First-principles data

- H4FeO2Br2 (C2/m), uudd state: LDA net magnetic moment 0.00 μB/atom
- Cs2CaClI3 (Immm): mBJ (remark: doubtful) hole mass (harmonic mean over directions) 2.304 m_e
- Mg6Te5Se (C2/m), strained +1.2% in shear between [001] and [010]: r²SCAN (remark: doubtful) mean electron effective mass 0.24 m_e
- MnAl2PbO6 (R3): r²SCAN (remark: not the ground state) net magnetic moment 0.30 μB/atom
- LaRhH6 (R-3m): MACE-MPA-0 (machine-learned potential) (remark: without LO-TO splitting) highest zone-center phonon frequency 1885 cm-1
- YB6 (Pm-3m), -2% biaxial strain in the (110) plane: r²SCAN density 3.822 g/cm³, mean distance to the nearest neighbour 1.802 Å, shortest distance from B to its first shell of neighbours 1.593 Å, longest distance from B to its first shell of neighbours 1.744 Å, strain normal to the (110) plane 1.654 %; vs measured: unstrained YB6 (Pm-3m): density 3.72 g/cm³ (288 K)
- Sr3Al3Si2SbO14 (P321): r²SCAN calculated band gap 4.86 eV
- FeCo2Pb (Fm-3m): SevenNet-0 (machine-learned potential) bulk modulus 163 GPa
- Mg2MnSe3 (Imm2), at p = 2 GPa: PBEsol+DMFT largest lasting moment of a d shell in the paramagnet 4.789 μB, largest instantaneous moment of a d shell 4.811 μB
- Ti2Ag5 (I4/mmm), -0.75% uniaxial strain along [100]: PET-OMat-S (machine-learned potential) volume 17.6 Å³/atom
- CuHg2GaS4 (I-42m): r²SCAN elastic constant C33 93.20 GPa, elastic constant C44 28.56 GPa, Poisson's ratio (Hill average) 0.355, longitudinal speed of sound in a polycrystal 3.992 km/s, transverse speed of sound in a polycrystal 1.891 km/s, elastic Debye temperature 225.6 K
- Hg3Zn2S5 (Cm): AM05 hole mass (harmonic mean over directions) 0.190 m_e
- Ba4Ta2O9 (P63/m), +2.4% uniaxial strain along [1-100]: B1WC calculated smallest direct gap 5.511 eV
- Mn3Pd7 (C2/m), magnetic moments reversed on every other (010) plane: LDA density of states within about 0.4 eV of the Fermi level 0.791 states/eV per atom, largest spin moment on one atom 3.914 μB
- BeHg2SeTe2 (Imm2): SevenNet-0+D3(BJ) (machine-learned potential) (remark: doubtful: it relaxed to a cell whose proportions differ from the given one's by over 8%; without LO-TO splitting) highest zone-center phonon frequency 451 cm-1
- Cr3W6Re2 (C2/m): PET-OMat-S (machine-learned potential) (remark: without LO-TO splitting) highest zone-center phonon frequency 249 cm-1